{"compound": "LuIn3O4F4", "space_group": "P1", "method": "HSE06", "remark": "doubtful: it includes the strain energy of another functional's geometry", "excess enthalpy over a mechanical mixture of P21/c InOF and P21/c LuOF [meV per atom]": 10.19}
{"compound": "LuInO2F2", "space_group": "No. 7", "method": "HSE06", "remark": "doubtful: it includes the strain energy of another functional's geometry", "excess enthalpy over a mechanical mixture of P21/c InOF and P21/c LuOF [meV per atom]": 20.26}